Computed values

| Formula | Theory | Remark | Areal binding energy [meV/Å^2] | Vertical distance between the layers [angstrom] | Interface dipole potential step [eV] |
|---|---|---|---|---|---|
| MoTeSe on PtSSe | r2SCAN+rVV10 | - | 16.13 | 3.477 | 0.03 |
| vertical MoSTe/SnS2 heterostructure of monolayers | r2SCAN+rVV10 | unreliable, as it has next to no gap | 15.59 | 3.655 | -0.608 |